Simulation summary

1. SiC (P63mc), F on C's site at the Si core of the basal 90° Shockley partial, 4H polytype, Burgers vector 1/3⟨1-100⟩, line along ⟨11-20⟩, glide plane (0001), core structure: glide set, with the single-period reconstruction, one defect per 12.3 Å of line: r2SCAN d_min(F–X) in bulk, X = any neighboring atom, charge state +1 1.79 Å, Löwdin atomic charge on F in the bulk (q = +1) -0.42 e